ordered Sc0.375In0.375Al0.25N [P2/m, No. 10] | GGA-PBEsol (remark: doubtful) | mean electron effective mass 0.31 m_e